Calculated properties

With DFT (LDA), we obtain for half-Heusler YPtBi a lowest ω$_{opt}$(Γ) (< 0 if imaginary) of 120.2 1/cm.

Calculations on ordered CdS$_{0.5}$Te$_{0.5}$ (space group P3m1) (+1.5% equibiaxial strain in (0001), other strain components zero) with Stillinger-Weber (force field) yield a lowest ω$_{opt}$(Γ) (< 0 if imaginary) of 71.41 1/cm.

Calculations on CdHgSSe (space group P3m1) with DFT-PBEsol yield a lowest ω$_{opt}$(Γ) (< 0 if imaginary) of 26.84 1/cm.

With DFT-PBEsol, we obtain for the lithium scandium oxide LiScO$_{2}$ (space group P4$_{1}$2$_{1}$2) a lowest ω$_{opt}$(Γ) (< 0 if imaginary) of 81.08 1/cm, a one-third of the trace of the high-frequency dielectric tensor of 3.466, a static refractive index n(0) averaged over directions of 1.862 and a double refraction (n$_{e}$ − n$_{o}$) of -0.068.

With SevenNet-0 (machine-learned potential), we obtain for SnHfSi2S8 (space group Pmmm) a lowest ω$_{opt}$(Γ) (< 0 if imaginary) of -251.0 1/cm.

With MACE-MPA-0 (machine-learned potential), we obtain for Ga$_{2}$AlP$_{2}$N (space group P3m1) a lowest ω$_{opt}$(Γ) (< 0 if imaginary) of 80.31 1/cm.

With DFT-PBEsol, we obtain for Pb2SnTiO6 (space group Imm2) a lowest ω$_{opt}$(Γ) (< 0 if imaginary) of -57.39 1/cm, a one-third of the trace of the high-frequency dielectric tensor of 6.626 and a static refractive index n(0) averaged over directions of 2.574.

With MACE-MPA-0 (machine-learned potential), we obtain for Zr$_{2}$SiN$_{4}$ (space group Fd$\bar{3}$m) a lowest ω$_{opt}$(Γ) (< 0 if imaginary) of -47.27 1/cm.

Calculations on the yttrium aluminum arsenide YAlAs$_{2}$ (space group P4/mmm) with DFT-PBEsol yield a lowest ω$_{opt}$(Γ) (< 0 if imaginary) of -69.04 1/cm.

Calculations on HfSSe (space group P2/m) with PET-OMat-S+D3(BJ) (machine-learned potential) yield a lowest ω$_{opt}$(Γ) (< 0 if imaginary) of 60.48 1/cm.

With DFT-PBEsol, we obtain for Cu2InScO4 (space group P2/m) a lowest ω$_{opt}$(Γ) (< 0 if imaginary) of 39.65 1/cm, a one-third of the trace of the high-frequency dielectric tensor of 5.727 and a static refractive index n(0) averaged over directions of 2.393.

With PET-MAD-S 1.6 (machine-learned potential), we obtain for Hg$_{2}$PH (space group R3m) a lowest ω$_{opt}$(Γ) (< 0 if imaginary) of -336.1 1/cm.